Simulation summary

Task: estimate the r2SCAN meta-GGA result for YB2 (space group Cmcm).
Answer: calculated density 4.364 g/cm^3, average nearest-neighbor distance 1.926 Å, lattice parameter a 5.262 Å, b-axis length 5.317 Å, c lattice constant 6.013 Å and average first-shell bond length around the B site 1.614 Å
As measured, YB2 (AlB2 type, P6/mmm) has a density of 5.05 g/cm³ (calculated from the unit cell).

Q: What does HSE06 hybrid DFT give for BeMg₄Se₅ (space group I-4, tetragonal) (on the lattice of BeCd4Se5)?
A: The calculated minimum direct energy gap is 3.404 eV.

Q: What does r2SCAN meta-GGA give for MnTiNbAu (space group P4mm, tetragonal)?
A: The mean atomic volume is 16.5 Å^3/atom.

Task: estimate the SevenNet-0 (machine-learned potential) result for Sr₄ZnIn (space group P4/mmm, tetragonal) (remark: without LO-TO splitting).
Answer: highest optical phonon frequency at Γ 91 1/cm

Task: estimate the HSE06 hybrid DFT result for BaMgCu₂P₂ (space group P-3m1, trigonal) (-0.5% biaxial strain in the (11-20) plane).
Answer: strain-induced change in total energy 0.453 meV per atom and ⟨σ∥⟩ (tension positive) -0.785 GPa

Q: What does r2SCAN meta-GGA give for SrAl₂O₄ (space group Fd-3m, cubic) (remark: without LO-TO splitting)?
A: The highest optical phonon frequency at Γ is 780 1/cm.

Task: estimate the HSE06 hybrid DFT result for ordered Mg₀.₂Hg₀.₈Te (space group R3m, rhombohedral).
Answer: calculated electronic band gap 0.29 eV

Q: What does LAK give for LaSrPdAg (space group Amm2, orthorhombic) (remark: doubtful: it includes the strain energy of another functional's geometry)?
A: The E_form is -0.42 eV atom⁻¹.

Q: What does M05 give for YCuS₂ (space group P2/m, monoclinic)?
A: The calculated minimum direct energy gap is 3.367 eV.

Q: What does r2SCAN meta-GGA give for WNbGeSi3 (space group P4/mmm)?
A: The calculated density is 8.348 g/cm^3, the average nearest-neighbor distance is 2.635 Å, the lattice parameter a is 3.261 Å, the c lattice constant is 16.22 Å and the Nb-site bond length averaged over the 10 nearest neighbours is 2.709 Å.

Task: estimate the GGA-PBEsol result for Ba₂NiCu (space group Amm2, orthorhombic).
Answer: mean atomic volume 28.8 Å^3/atom

Task: estimate the MACE-MPA-0 (machine-learned potential) result for SrPbSn2O6 (space group R3).
Answer: shear modulus (VRH average) 37.71 GPa, E_VRH 99.56 GPa, maximum zone-centre phonon frequency ω_max of the modelled cell 558.0 1/cm, Poisson's ratio (Hill) 0.320, polycrystalline P-wave velocity 4.634 km/s and transverse sound velocity vt of the polycrystalline aggregate 2.384 km/s

Task: estimate the HSE03 result for Fr₂AgGaF₆ (space group Fm-3m, cubic) (+0.75% biaxial strain in the (111) plane).
Answer: calculated minimum direct energy gap 4.567 eV, strain-induced change in total energy 0.413 meV per atom and ⟨σ∥⟩ (tension positive) 0.486 GPa

Task: estimate the r2SCAN meta-GGA result for CaPd₂AsP₃ (space group Imm2, orthorhombic) (+1.2% biaxial strain in the (001) plane) (remark: without LO-TO splitting).
Answer: highest optical phonon frequency at Γ 491 1/cm

Q: What does DFT-LDA give for LaCu₂Al₃ (space group P6/mmm, hexagonal)?
A: The mean atomic volume is 16.7 Å^3/atom.

Q: What does PBEsol+D3(BJ) give for BaMgAl₃ (space group I-4m2, tetragonal) (+1% uniaxial strain along [100])?
A: The mean atomic volume is 23.7 Å^3/atom.

Q: What does PBEsol+D4 give for MgCuO₂ (space group P4/mmm, tetragonal)?
A: The lowest q = 0 optical phonon frequency ν_opt (minus sign if imaginary) is -213.6 1/cm.

Q: What does SCAN give for RuCuAl₆ (space group Fm-3m, cubic)?
A: The mean atomic volume is 14.2 Å^3/atom.

Q: What does GGA-PBEsol give for TiMoCu (space group P4/nmm, tetragonal)?
A: The lowest q = 0 optical phonon frequency ν_opt (minus sign if imaginary) is 119.1 1/cm, the ab-plane electron-phonon resistivity at 300 K is 10.75 uOhm cm, the e-ph resistivity at 300 K (I ∥ c) is 18.73 uOhm cm, the electron-phonon coupling strength λ is 0.256 and the mean free path le of conduction electrons at 300 K is 9.939 nm.

Q: What does r2SCAN meta-GGA give for TiZnBi (space group I4/mmm, tetragonal) (+1.8% shear strain between [110] and [001])?
A: The average nearest-neighbor distance is 2.833 Å, the minimum distance from Ti to its nearest neighbors is 2.770 Å and the first-shell Ti bond distance (max.) is 3.011 Å.

Q: What does r2SCAN+D3(BJ) give for HfTa2Pt2S10 (space group C2/m) (-1.5% biaxial strain in the (100) plane)?
A: The lowest q = 0 optical phonon frequency ν_opt (minus sign if imaginary) is 48.45 1/cm.

Q: What does GGA-PBEsol give for GaAlS₂Se (space group Cm, monoclinic) (+2.4% uniaxial strain along [010])?
A: The mean atomic volume is 22.7 Å^3/atom.

Task: estimate the GGA-PBEsol result for Sc₂RuFe (space group P4/mmm, tetragonal).
Answer: calculated density 6.598 g/cm^3, average nearest-neighbor distance 2.722 Å, lattice parameter a 3.153 Å, c lattice constant 6.250 Å and Fe-site bond length averaged over the 8 nearest neighbours 2.722 Å

Task: estimate the vdW-DF-C09 result for NiAs-type MgSe (space group P6₃/mmc, hexagonal) (+2% biaxial strain in the (0001) plane).
Answer: mean atomic volume 21.4 Å^3/atom